First-principles data

1. monoclinic Y2GaSnGe (space group P21/m, No. 11), neutral Ga vacancy (V_Ga), 30-atom supercell, referenced to the pure elements: SOGGA (remark: doubtful: it includes the strain energy of another functional's geometry) defect formation energy 1.3 eV
2. Y3Pt4Ge4 (space group C2/m), neutral Pt vacancy, 33-atom cell, from the pure elements: vdW-DF2 (remark: doubtful: it includes the strain energy of another functional's geometry) defect formation energy 0.6 eV
3. Mg2HgZn3S6 (space group Cm), neutral Zn vacancy (site 3 of 3), 36-atom cell, from the pure elements: r2SCAN defect formation energy 4.2 eV
4. trigonal Ta2W2Mo3P7 (space group P3m1, No. 156), neutral native Ta interstitial (Ta_i), 56-atom supercell, referenced to the pure elements: r2SCAN defect formation energy 7.0 eV